DFT results

At the DD-PBE0 on HSE06 geometries level, an Ir dopant on an Al site in alpha-Al2O3 (R-3c) (charge +2, spin 1, about C1 symmetry, nucleus: O with 1 Ir at 1.87 Å and 3 Al at 1.92 to 2.12 Å, 1.87 Å from the atom with the most spin) shows an isotropic ¹⁷O HFCC of -12.0 MHz, an anisotropic ¹⁷O hyperfine coupling constant b (A∥ = a + 2b) of 11.0 MHz, a CQ(¹⁷O) of -3.93 MHz and an atomic spin population (Voronoi partitioning) of 0.245 electrons.
According to HSE, the In-In pair (In_Hf–In_Hf) in baddeleyite-type HfO2 (charge -1, spin 1/2, about C1 symmetry, nucleus: O with 2 Hf at 2.01 to 2.13 Å and 1 In at 2.11 Å, 2.78 Å from the atom with the most spin) (remark: this charge is never the stable one) has an isotropic ¹⁷O HFCC of -9.67 MHz, an anisotropic ¹⁷O hyperfine coupling constant b (A∥ = a + 2b) of -7.47 MHz, a CQ(¹⁷O) of -2.37 MHz, an EFG asymmetry parameter η of 0.79, an atomic spin population (Voronoi partitioning) of 0.041 electrons and a spin-up minus spin-down s occupation in the atom's PAW sphere of 0.002 electrons.